DFT results

Compound; Symmetry; System; Theory; Remark; Result; lab value
trigonal ZrSi3C2Ge2; #156; at 5 GPa; LDA; -; average DOS within approximately ±0.2 eV of the Fermi level 0.320 states/eV per atom; -
rock-salt NaH; -; -2.25% biaxial strain in the (001) plane, other dimensions held; PBEsol; -; "lowest q = 0 optical phonon frequency ν_opt (minus sign if imaginary) 503.9 cm⁻¹; mean electronic dielectric constant ε∞ 3.266; n_avg (long-wavelength limit, mean over directions) 1.807; birefringence (ne − no) 0.014"; unstrained NaH (B1, Fm-3m): refractive index 1.47 (at 589 nm)
AlB3N4; Imm2; -; r²SCAN+D3(BJ); -; distance from boron to the furthest atom in its first coordination sphere 1.509 Å; -
orthorhombic Sn2Zn3O5; #44; -; PBEsol; -; reciprocal of the direction-averaged inverse hole effective mass 0.917 m₀; -
trigonal AuCu2In3; #164; -; PET-OMat-S (machine-learned potential); -; formation energy from the elements -0.07 eV per atom; -
monoclinic ordered AlP0.75Sb0.25; #8; -; r2SCAN; -; "lattice constant a 13.23 Å; b 3.989 Å; c 6.918 Å; calculated density 2.979 g/cc; mean nearest-neighbour distance 2.400 Å; lattice parameter β (conventional cell) 100.0 °"; -
tetragonal ordered AlSb0.5As0.5; #115; -; PBE; -; bulk modulus B0 57 GPa; -
trigonal ordered In0.5Al0.5N; #156; +1% biaxial strain in the (0001) plane; PBEsol; -; "energy relative to the unstrained structure 2.497 meV atom⁻¹; avg. in-plane stress (+ = tension) 3.074 GPa"; -
chalcopyrite MgSiN2; I-42d; +2% uniaxial strain along [110]; PET-OMAD-S+D3(BJ) (machine-learned potential); -; "energy relative to the unstrained structure 2.107 meV atom⁻¹; applied uniaxial stress (σ > 0 for tension) 3.177 GPa"; -
tetragonal Fe6CoNi5; #123; -; PBEsol; -; mean atomic volume 10.8 A^3/atom; -
RbScHf2O6; Amm2; -; r2SCAN; -; "lattice constant a 8.144 Å; b 5.696 Å; c 5.953 Å; calculated density 7.016 g/cc; mean nearest-neighbour distance 2.093 Å; distance from hafnium to the closest atom in its first coordination shell 2.017 Å"; -
K2ReCl3Br3; R3m; +4.5% shear strain between [0001] and [1-100]; PBEsol; -; largest local spin magnetic moment μ_spin 2.324 μ_B; -
tetragonal CsCr2P2; #139; -; PET-OMat-S (machine-learned potential); -; "GH 22.48 GPa; Hill Young's modulus EH 53.37 GPa; stiffness matrix element C11 73.33 GPa; stiffness matrix element C12 24.22 GPa; stiffness matrix element C13 8.42 GPa; stiffness matrix element C33 42.04 GPa"; -
tetragonal LaPtGe; #109; -; PBE; -; mean atomic volume 23.3 A^3/atom; -
monoclinic CsH2PO4; #11; -; HSE06@PBE; -; calculated minimum direct energy gap 6.974 eV; -
Co3Au; Pm-3m; -; EAM (force field); -; bulk modulus B0 174 GPa; -
Ta3NbC4; Cmmm; -2% uniaxial strain along [010]; PBE; -; "distance from carbon to the furthest atom in its first coordination sphere 2.259 Å; average transverse strain 0.282 %"; -
trigonal Sc2GaN3; #164; on the lattice of Sc2AlN3; HSE06; -; calculated E_gap 1.90 eV; -
alpha-Si3N4; -; +2.4% biaxial strain in the (10-10) plane; PBE; -; conduction-band effective mass 0.40 m₀; Si3N4 (amorphous): electron mass 0.5 m_e (film, approximate value)
Hf4CN3; R-3m; -; r²SCAN+rVV10; doubtful: it includes the strain energy of another functional's geometry; formation energy from the elements -1.89 eV per atom; -
6H-SiC; -; -2.4% biaxial strain in the (11-20) plane; r²SCAN+D4; -; conduction-band effective mass 0.42 m₀; unstrained SiC (6H, P63mc): electron mass 0.61 m_e
wurtzite BeS; -; at 20 GPa; PBEsol; without LO-TO splitting; top zone-centre optical mode 732 cm⁻¹; -
Ag2ZnIn2S5; P3m1; -; optB88-vdW; -; mean atomic volume 25.8 A^3/atom; -
γ-InSe; R3m; -; PBE+D3; -; "GH 14.09 GPa; Hill Young's modulus EH 36.02 GPa; energy difference ΔE with respect to the P63/mmc phase -1.44 meV atom⁻¹"; -
tetragonal Ag2BC2; #139; -; PBE; -; "calculated density 6.322 g/cc; mean nearest-neighbour distance 1.777 Å; lattice constant a 3.128 Å; c 13.46 Å; mean distance between the silver site and the 5 closest atoms 2.392 Å"; -
P2O3; -; ultrathin sheet; PBEsol+D3(BJ); doubtful: it includes the strain energy of another functional's geometry; formation energy from the elements -1.53 eV per atom; -
trigonal ordered GaTe0.75Se0.25; #156; -; PBE+D3(BJ); -; "lattice constant a 4.007 Å; c 16.46 Å; calculated density 5.375 g/cc; mean nearest-neighbour distance 2.540 Å; distance from tellurium to the closest atom in its first coordination shell 2.658 Å; distance from tellurium to the furthest atom in its first coordination sphere 2.662 Å"; -
triclinic NaBiV4O12; #2; at 5 GPa; SevenNet-0 (machine-learned potential); -; mean atomic volume 12.1 A^3/atom; -
rhombohedral ScAsSe2Te; #160; -; LDA; -; calculated minimum direct energy gap 0.757 eV; -
tetragonal Mg2CdZnO4; #123; +3% biaxial strain in the (001) plane; HSE06; -; calculated minimum direct energy gap 3.624 eV; -
trigonal ScGe2SbTe5; #156; -1.6% biaxial strain in the (0001) plane; rVV10; -; "lattice constant a 4.216 Å; c 17.51 Å; calculated density 5.855 g/cc; mean nearest-neighbour distance 2.946 Å; distance from tellurium to the closest atom in its first coordination shell 2.909 Å; distance from tellurium to the furthest atom in its first coordination sphere 3.161 Å"; -
trigonal PbAl2GeO6; #164; -; PBE+D3(BJ); -; mean atomic volume 11.8 A^3/atom; -